{"compound": "bare Pt(111) substrate", "system": "ordered monolayer of the thiol C11H24OS (R-SH → RS* + ½ H2, R = 11-hydroxyundecyl), 5 × 10¹⁴ molecules/cm², 1 per cell", "method": "rev-vdW-DF2", "remark": "this kind of calculation missed its lab check; such tilts were far too large", "chain tilt angle from the surface normal [deg]": 33}
{"compound": "bare Nb(110) substrate", "system": "ordered monolayer of the phosphonic acid C4H11O3P (R-PO(OH)2 → RPO3H* + ½ H2, R = butyl), 4.34 × 10¹⁴ molecules/cm², 1 per cell", "method": "rev-vdW-DF2", "remark": "this kind of calculation missed its lab check; such tilts were far too large", "chain tilt angle from the surface normal [deg]": 37}
{"compound": "bare Ni(111) substrate", "system": "ordered monolayer of the alcohol C8H18O (R-OH → RO* + ½ H2, R = octyl), 4.81 × 10¹⁴ molecules/cm², 1 per cell", "method": "rev-vdW-DF2", "remark": "this kind of calculation missed its lab check; such tilts were far too large", "chain tilt angle from the surface normal [deg]": 32}
{"compound": "bare Al(111)", "system": "ordered monolayer of the thiol C18H38S (R-SH → RS* + ½ H2, R = octadecyl), 3.63 molecules per nm², 1 per cell", "method": "rev-vdW-DF2", "remark": "this kind of calculation missed its lab check; such tilts were far too large", "chain tilt angle from the surface normal [deg]": 49}
{"compound": "bare monoclinic HfO2(001)", "system": "ordered monolayer of the thiol C6H5F9S (R-SH → RS* + H*, R = 1H,1H,2H,2H-perfluorohexyl, H* on a surface anion), 1.9 molecules per nm², 1 per cell", "method": "rev-vdW-DF2", "remark": "this kind of calculation missed its lab check; such tilts were far too large; includes a rearrangement of the surface", "chain tilt angle from the surface normal [deg]": 70}